formula  case  theory  remark  result
V_O + 2 H near the a-Al2O3/a-InGaZnO4 interface  0.4 Å into the amorphous Al2O3 from interface 2  HSE06  one site in one model; the passivant doesn't stay bonded at the defect  total spin magnetisation in charge state +4 0.00 μB
O-vacancy defect near the interface of an amorphous SiO2 film on amorphous InGaZnO4 (model #2)  3.4 Å into the amorphous InGaZnO4 from interface 2, at a site bonded to 1 Ga + 1 In + 1 Zn  HSE06  one site in one model  total spin magnetisation in charge state 0 0.00 μB; shortest Ga-In distance across the vacancy in charge state 0 2.76 Å
C_Si–H complex near the interface between SiO2 and the polar faces of 4H-SiC  3.2 Å into the 4H-SiC from interface 1, the Si face, (0001), of 4H-SiC against SiO2  HSE06  one site in one model; the passivant doesn't stay bonded at the defect  total spin magnetisation in charge state 0 1 μB; largest Hirshfeld-projected spin on any one atom, an C atom, charge state 0 0.48 μB
single Si vacancy in the near-interface region of SiO2 on (110)-oriented Si  1.0 Å into the Si from interface 1, at a site bonded to 1 O + 3 Si  HSE06  one site in one model  total spin magnetisation in charge state +1 1 μB; shortest O-Si distance across the vacancy in charge state +1 1.64 Å; largest Hirshfeld-projected spin on any one atom, an Si atom, charge state +1 0.54 μB